DFT results

Q: What does r²SCAN+D3(BJ)+SOC give for Cs2Ga2SeTe3 in C2?
A: The formation energy is -0.89 eV/atom.

Q: What does PET-OMAD-S+D3(BJ) (machine-learned potential) give for HgGaAlTe4 in I-4?
A: The formation energy is -0.23 eV/atom.

Q: What does DFT (PBEsol) give for InGa2B2As5 in Imm2?
A: The formation energy is -0.02 eV/atom.

Task: estimate the r2SCAN meta-GGA result for AgYSSe in R3m.
Answer: formation energy -1.48 eV/atom

Q: What does DFT-LDA give for HfGa7 in Fm-3m?
A: The formation energy is -0.15 eV/atom.

Q: What does DFT (PBEsol) give for AuCuIn2Te4 in I-4?
A: The formation energy is -0.19 eV/atom.

Q: What does HSE06 hybrid DFT give for W3Cr in Pm-3n (remark: doubtful: it includes the strain energy of another functional's geometry)?
A: The formation energy is 0.44 eV/atom.

Q: What does r2SCAN meta-GGA give for magnesium fluorosilicate in R-3?
A: The formation energy is -3.61 eV/atom.

Q: What does SCAN+rVV10 give for ScCo2Ag in P4/mmm (remark: doubtful: it relaxed to a cell whose proportions differ from the given one's by over 8%)?
A: The formation energy is -0.07 eV/atom.

Task: estimate the r2SCAN meta-GGA result for ZnCd5S4Te2 in P1.
Answer: formation energy -0.72 eV/atom

Task: estimate the rVV10 result for Na3PS4 in Pmn21 (remark: doubtful: it includes the strain energy of another functional's geometry).
Answer: formation energy -0.95 eV/atom

Q: What does SG4 give for La3Zn2Sn in P4/mmm?
A: The formation energy is -0.45 eV/atom.

Task: estimate the rSCAN result for KHBrI in Pm (remark: doubtful: it includes the strain energy of another functional's geometry).
Answer: formation energy -1.07 eV/atom

Task: estimate the r2SCAN meta-GGA result for KNa3Pt2H4 in P-4m2.
Answer: formation energy -0.34 eV/atom

Q: What does HSE06 hybrid DFT give for MgZn3Te4 in P3m1?
A: The formation energy is -0.71 eV/atom.

Task: estimate the DFT (PBEsol) result for Ba4SnGe3O12 in P1.
Answer: formation energy -2.29 eV/atom